| compound | case | theory | remark | result |
|---|---|---|---|---|
| OH/NH-terminated β-Si3N4(0001) with 6.0 OH nm⁻² and 6.0 NH nm⁻² | N atom (in C6H18HfN3; bonded to 2 C and Hf; one of 3 alike) of the adsorbed product of the step O-H* + Hf(NMe2)4 → O-Hf(NMe2)3* + HNMe2, adsorbate coverage of 0.67 per nm² | r2SCAN ΔSCF on r2SCAN+rVV10 geometries | not checked against measurements; the surface is metastable, as it has a lower form; the product may have lower forms | N 1s binding energy minus that of N bonded to 2 C and one Hf in Hf(NMe2)4 gas 0.33 eV; N 1s binding-energy shift excluding final-state relaxation (reference: N bonded to 2 C and Hf in the gas-phase Hf(NMe2)4 precursor) 1.06 eV; screening contribution ΔE_scr to the N 1s XPS shift from N with 2 C and one Hf as nearest neighbours in Hf(NMe2)4 vapour -0.73 eV |
| SiO2 (amorphous, 4.1 surface F per nm²) | N atom (bonded to 2 C, and to Si of the surface) of intact adsorbed imidazole, adsorbate coverage of 0.69 per nm² | PBEsol ΔSCF on r2SCAN+rVV10 geometries | not checked against measurements; one small patch, and a learned potential made the glass; the surface is metastable, as it has a lower form | core-level N 1s binding-energy shift (relative to N bonded to 2 C in gaseous imidazole) 2.28 eV |
| baddeleyite-type HfO2 | defect pair of a H interstitial and a N-for-O substitution (H_i–N_O), charge 0, on the O site with 3 Hf at 2.04 to 2.14 Å, atom: N with 1 H at 1.03 Å, 3 Hf at 2.11 to 2.19 Å and 2 O at 2.58 to 2.63 Å, part of the defect | HSE06 ΔSCF on r2SCAN geometries | such values missed their lab check | N 1s core-level binding energy shift relative to substitutional N on the O site in charge state -1 1.12 eV |